Calculated properties

## Ca5Ir3S12 (P-62m)
DFT-HSE06 results
atomic volume: 20 Å^3/atom

## MgSc5Ni4 (P4/mmm)
DFT-r2SCAN results
atomic volume: 17 Å^3/atom